First-principles data

monoclinic As4 Na2 Nb1 Ta1 in No. 12; DFT (PBE); mean As-site bond distance (CN = 3): 2.642 Å
monoclinic As1 Sb3 Se1 Te5 in No. 8; PBE+D3(BJ); mean As-site bond distance (CN = 3): 2.632 Å
monoclinic As2 Ge1 O1 Si1 in No. 4; DFT (r2SCAN); mean As-site bond distance (CN = 3): 2.408 Å